First-principles data

| compound | space group | system | functional | remark | result |
|---|---|---|---|---|---|
| amorphous Ga-Zn oxide (Ga:Zn = 1:5) | - | O atom (bonded to 1 Ga and 3 Zn; 3.27 Å from the defect) at an O vacancy (charge 0; the missing O was bonded to 1 Ga and 3 Zn; nearest metals Zn at 1.4 Å, Zn at 1.8 Å, Zn at 1.9 Å, Ga at 3.0 Å and Zn at 3.4 Å) | HSE06 on r2SCAN geometries | such values missed their lab check; a learned potential made the glass; includes a lasting rearrangement of the glass | ¹⁷O quadrupole coupling constant (C_Q) -1.21 MHz |
| WCl6(ads) on Si-terminated t-WSi2(112) (I precoverage = 4.8 nm⁻²) | - | in-plane cell area 1.24 nm² | rev-vdW-DF2 | this method missed its lab check on clean surfaces; the layer rearranges into a higher form than its reference, and a lower one may exist | adsorption energy (negative values indicate binding) -0.48 eV |
| otherwise clean AlN(11-20) surface | - | reaction NH3(g) + C2H5* → NH2* + C2H6(g) (exchange with a surface group; the molecule's H atom bonds to the surface group's C atom, and the rest of the molecule stays on the surface) at a surface Al atom, hydrogen attached to an adjacent nitrogen atom, in-plane cell area 1.07 nm² | r2SCAN+rVV10 | - | TS bond length of the new H-C bond 1.44 Å; saddle-point distance R(N···H) of the bond broken in the reaction 1.38 Å; saddle-point distance R(Al···C) of the bond broken in the reaction 2.13 Å; saddle-point imaginary-mode frequency (lower bound) 1297 1/cm |
| a-InGaZnO (In:Ga:Zn = 1:3:2) | - | O atom (bonded to 1 In and 3 Zn; to 1 In and 2 Zn without the defect; 3.14 Å from the defect) at an O vacancy (charge 0; the missing O was bonded to 2 In and 2 Zn; nearest metals Zn at 1.4 Å, In at 1.8 Å, Zn at 2.3 Å, In at 3.1 Å and Zn at 3.2 Å) | r²SCAN | such values missed their lab check; a learned potential made the glass | ¹⁷O quadrupole coupling constant (C_Q) -3.20 MHz; asymmetry parameter of the nuclear quadrupole interaction 0.50 |
| CO/θ-CuAl2(101) (Al/Cu-terminated) | - | in-plane cell area 1.41 nm² | rev-vdW-DF2 | not checked against measurements; the surface itself rearranges; at best metastable in rev-vdW-DF2 | mean energy of adsorption per adsorbed species at 14.9 nm⁻² (more negative = stronger binding, zero = unbound) -0.57 eV |
| tantalum disilicide | P6_222 | S bound to the Ta vacancy, 5 Si and 1 Ta around S, counting Ta vacancy formation relative to pure Ta, S supplied by H2S with loss of H2 | r²SCAN | not checked against measurements | E_sol (no ZPE) 4.99 eV; ZPE-corrected solution energy 4.91 eV |
| (B_Mg)_2(V_Mg)_1 in rock-salt MgO, 16-f.u. cell | - | lowest arrangement found, stress-free, space group Fmm2, pseudocubic axes a ≤ b ≤ c | LDA | the same calculation in r2SCAN+rVV10 missed its lab check | soft-mode frequency (E ∥ a) 468 1/cm; ω_soft (E ∥ b) 468 1/cm; soft phonon frequency for polarization along c 200 1/cm; relative contribution of the soft mode to the lattice dielectric constant along a 0.10; relative contribution of the soft mode to the lattice dielectric constant along b 0.10; soft-mode fraction of the ionic dielectric tensor component ε_ion,cc 0.40 |
| a-InGaZnO (In:Ga:Zn = 3:1:1) | - | O atom (bonded to 1 In, 1 Ga and 2 Zn; to 1 In, 1 Ga and 1 Zn without the defect; 3.51 Å from the defect) at an O vacancy (charge +2; the missing O was bonded to 4 In; nearest metals In at 2.2 Å, In at 2.4 Å, In at 2.5 Å, In at 2.8 Å and Zn at 3.3 Å) | r²SCAN | not checked against measurements; a learned potential made the glass; includes a lasting rearrangement of the glass; without the cell's charged background, about 0.2 eV higher per unit of positive charge; with the core hole its sign may differ | initial-state O 1s core-level binding energy shift relative to the O average in the defect-free film -0.07 eV; defect-induced initial-state shift in the O 1s binding energy of the same atom -0.23 eV |
| reaction HI* → H* + I* on Rh(111) precovered with 2.5 Me-amd per nm² | - | 1.57 nm² cell, Me-amd: N,N'-dimethylacetamidinate | harmonic transition-state theory on optB88-vdW//rev-vdW-DF2 | the same calculation in rev-vdW-DF2 missed its lab check on clean surfaces' barriers; any barrier to entering the layer is left out; the saddle is mainly another motion than the bond's breaking | log10 of the reactive sticking probability at 300 °C, assuming no blocking by the layer 0.0 |
| c-boron nitride | - | Si–C defect pair (Si_B–C_B), lowest-energy configuration for each charge state | HSE | the pair may not be bound; not checked against measurements | minimum principal component of the elastic dipole tensor, charge state +2, Fermi level at the valence band maximum (positive for expansion) 14.0 eV; intermediate principal value of the elastic dipole tensor (positive = expansive) for charge state +2, Fermi level at the VBM 15.0 eV; maximum eigenvalue of the elastic dipole tensor P_ij for q = +2 and E_F = E_VBM (positive = expansive) 15.8 eV |
| hydroxylated monoclinic HfO2(001), with 7.6 bridging OH per nm², then modified (OH replaced by F: 0.9 per nm²) | - | recoil ejection of F from the surface, F atom 0.60 Å below the topmost atom, with 2 F-Hf bonds to the surface, recoil along the outward surface normal, 1.06 nm² cell, 0 K | RPBE on r2SCAN geometries | not checked against measurements | unrelaxed removal energy of neutral F (all atoms fixed) 6.74 eV |
| amorphous gallium-zinc oxide (1:2 Ga:Zn) | - | O atom (bonded to 3 Zn; 3.69 Å from the defect) at an O vacancy (charge 0; the missing O was bonded to 2 Ga and 1 Zn; nearest metals Zn at 1.5 Å, Ga at 1.9 Å, Ga at 2.4 Å, Ga at 2.9 Å and Zn at 3.2 Å) | r²SCAN | not checked against measurements; a learned potential made the glass; includes a lasting rearrangement of the glass; with the core hole its sign may differ | initial-state O 1s core-level binding energy shift relative to the O average in the defect-free film -0.95 eV; defect-induced initial-state shift in the O 1s binding energy of the same atom -0.42 eV |
| an O vacancy near the interface of SiO2 on Si0.75Ge0.25(001) strained to Si | - | 5.7 Å into the amorphous SiO2 from interface 1, total charge 0, reaction: Si-Si + HF → Si-F + H-Si | r2SCAN+rVV10 | one path at one site in one model; the reactants have a lower arrangement; not checked against measurements | forward activation energy 1.23 eV; reaction energy -2.49 eV |
| Ta atom dissolved interstitially in amorphous Ni50Ta50 | - | largest interstitial voids as initial sites, relaxed, arithmetic mean over sites | r²SCAN | not checked against measurements; a learned potential made the glass | dissolution energy relative to bulk Ta 1.22 eV |
| fluorinated (0001)-oriented alpha-phase Al2O3, fluorine areal density 10.2×10¹⁴ cm⁻² | - | reaction Al(SCH3)2* + F* + CH3SH(g) → Al(SCH3)3* + HF(g) at a top Al atom (originally bonded to 3 F and 3 O), reconstructed surface, 1.37 nm² cell | ωB97M-V//r2SCAN+rVV10 | not checked against measurements; a state may be metastable; the surface has many rebuilt forms, and lower ones may exist | ligand-uptake reaction energy 0.62 eV |
| a-InGaZnO (In:Ga:Zn = 4:1:1) | - | Ga atom (bonded to 4 O; 2.61 Å from the defect) at an O vacancy (charge +2; the missing O was bonded to 2 In and 1 Ga; nearest metals In at 2.3 Å, Ga at 2.6 Å, In at 2.8 Å, Zn at 3.0 Å and In at 3.8 Å) | r²SCAN | not checked against measurements; a learned potential made the glass; without the cell's charged background, about 0.2 eV higher per unit of positive charge; with the core hole its sign may differ | initial-state Ga 1s core-level binding energy shift relative to the Ga average in the defect-free film 0.27 eV; defect-induced initial-state shift in the Ga 1s binding energy of the same atom 0.54 eV |
| P21/c Hf0.25Zr0.75O2 with 12.5% of the cations replaced by Sc, charge-balanced by O vacancies at 3.12% site concentration | - | fully relaxed, single Zr21Hf7Sc4O62 SQS | LDA | - | average clamped static dielectric constant 18.2; lowest eigenvalue of the clamped static dielectric tensor 15.6; intermediate principal static dielectric constant at constant strain 19.0; largest principal static ε_r at constant strain 20.0 |
| SiMe3Cl adsorbed on fluorinated anatase TiO2(001), with 4.7 terminal F per nm² | - | associative (non-dissociative) adsorption at 0.78 nm⁻² | HSE06-D3//r2SCAN+rVV10 | not checked against measurements; the real surface's reconstruction is left out; at best metastable, as a reacted form is lower in r2SCAN+rVV10 | E_ads (negative for stable adsorption) -0.53 eV |
| shorted metal/ferroelectric/metal capacitor with a tetragonal PbTiO3 (001) film (space group P4mm) between a SrO-ended SrRuO3(001) bottom contact and an Ag(001) top contact | - | 17 cation planes thick, ending in TiO2, cubic perovskite SrRuO3 and fcc Ag strained to fit the film, abrupt single-domain model, polarized away from the top interface, reached by spontaneous reversal from the opposite polarity, planes counted from the interface that the polarization points away from | r2SCAN+rVV10 | not checked against measurements; the top electrode is strained by up to 5.0% | local cation–anion polar displacement normal to the interface at cation plane 13 0.25 Å; local cation–anion polar displacement normal to the interface at cation plane 14 0.31 Å; local cation–anion polar displacement normal to the interface at cation plane 15 0.24 Å; local cation–anion polar displacement normal to the interface at cation plane 16 0.29 Å; local cation–anion polar displacement normal to the interface at cation plane 17 0.19 Å |
| gaseous In(CH2tBu)Cl2 | - | name: dichloro(neopentyl)indium | G0W0@ωB97X-D3(BJ)//ωB97X-D3(BJ) | - | vertical ionization energy from occupied level 1 (counted from the HOMO, degenerate levels as one) 10.2 eV |
| aqueous cleavage of the As-O bond of As(OH)2-OAs(OH)2 (a cluster model of the native oxide of a III-V compound of As) by OH⁻ | - | with 3 extra explicit water molecules and 1 M etchant, via an associative route | ωB97M-V/SMD//B3LYP-D4 | this method missed its lab check; no saddle was found, so a constrained structure stands in for it; in ωB97M-V/SMD it lies below a neighboring minimum, so is no barrier from that side | free energy of the second transition state (As–O bond breaking) relative to the isolated reactants at 25 °C 32.9 kJ/mol |
| hydroxylated β-Ga2O3(010) with a terminal-OH coverage of 5.8 per nm² and a bridging-OH coverage of 5.8 per nm² | - | reaction O-H* + In(acac)3 → O-In(acac)2* + Hacac (first ligand exchange), A = 1.37 nm² per surface cell | r2SCAN+rVV10 | crowded by its periodic images; the saddle may be that of another motion | zero-point energy correction to the activation energy from the adsorbed state -0.07 eV; difference in zero-point energy between the transition state and the separated reactants 0.00 eV |
| a-InGaZnO (In:Ga:Zn = 1:1:2) | - | O atom (of a hydroxyl; neighbours Zn at 1.96 Å (which has 4 O), Zn at 2.00 Å (5 O), In at 2.29 Å (6 O); H at 1.020 Å; 1.02 Å from the defect) at interstitial H (charge +1; as a hydroxyl; nearest metals Zn at 2.4 Å, Zn at 2.4 Å, Zn at 2.5 Å, In at 2.7 Å and Zn at 2.8 Å), 1 eV line broadening, absolute energy scale set by the measured peak of ZnO | r2SCAN with half a core hole | not checked against measurements; a learned potential made the glass; includes a lasting rearrangement of the glass | σ_peak (O K-edge absorption, 1st of 2 peaks) 0.67 Mb; O K-edge XAS peak cross-section (peak 2 of 2) 1.38 Mb |
| amorphous In-Ga oxide (In:Ga = 1:1) | - | Ga atom (bonded to 5 O; 3.99 Å from the defect) at an O vacancy (charge 0; the missing O was bonded to 3 In and 1 Ga; nearest metals In at 1.7 Å, In at 2.0 Å, In at 2.4 Å, Ga at 2.4 Å and Ga at 3.4 Å) | r²SCAN | not checked against measurements; a learned potential made the glass; with the core hole its sign may differ | initial-state Ga 1s core-level binding energy shift relative to the Ga average in the defect-free film -0.29 eV; defect-induced initial-state shift in the Ga 1s binding energy of the same atom 0.12 eV |